* HfGe (space group Fm-3m), neutral vacancy on the Hf sublattice (VHf), 32-site supercell: DFT-r2SCAN density of states within about 0.4 eV of the Fermi level 0.281 states/eV per atom
* AtBr2Cl (space group Cmc2_1): SCAN+rVV10 mean electron effective mass 0.77 electron masses
* Pt3Ti2NiAl9 (space group R3): WC (remark: doubtful: it includes the strain energy of another functional's geometry) formation energy -0.54 eV per atom
* Ga3Al5P6As2 (space group Pm), neutral As-on-P antisite defect (AsP) (site 1 of 6), 32-atom supercell, elemental reference states: r²SCAN+D3(BJ) (remark: doubtful: it includes the strain energy of another functional's geometry) formation energy 0.22 eV